DFT results

compound & case & theory & remark & result \\
\hline
Si$_{0.5}$Ge$_{0.5}$(100)-(2×1):H with one H per dimer atom & F atom (in F5W; bonded to W; one of 5 alike) of the adsorbed product of the step Si-H* + WF6 → Si-WF5* + HF, coverage 0.82 per nm² & PBEsol ΔSCF on r²SCAN+rVV10 geometries & its lab check passed, but had no case like this; one random arrangement of the alloy; the product may have lower forms; less sure, as electrons probably drifted into a level that the hole pulls down & F 1s core ionization energy (relative to the vacuum level of the surface with no adsorbate, calibrated using one experimental peak) 689.69 eV \\
adsorbate-free Mo(110) & F atom (bonded to Si, and to Mo of the surface) of intact adsorbed SiF2, coverage 0.89 per nm² & PBEsol ΔSCF on r²SCAN+rVV10 geometries & its lab check passed, but had no case like this & F 1s core-level binding energy relative to E$_F$ (calibrated against one experimental peak) 685.28 eV \\
pristine GaN (10-10) facet & F atom (bonded to Ga of the surface) of the adsorbed product of the step WF6 → WF5* + F*, coverage 1.01 per nm² & PBEsol ΔSCF on r²SCAN+rVV10 geometries & its lab check passed, but had no case like this; the product may have lower forms & F 1s core ionization energy (relative to the vacuum level of the surface with no adsorbate, calibrated using one experimental peak) 688.85 eV \\
HfO$_2$(001) (monoclinic, aminated, 3.8 bridging NH$_2$ + 3.8 bridging OH per nm²) & F atom (bonded to 2 Hf of the surface) of reacted HF (split into F (on Hf) and H (on N)), coverage 0.95 per nm² & PBEsol ΔSCF on r²SCAN+rVV10 geometries & its lab check passed, but had no case like this; the surface is metastable, as it has a lower form; other products may be lower & F 1s core ionization energy (relative to the vacuum level of the surface with no adsorbate, calibrated using one experimental peak) 689.29 eV \\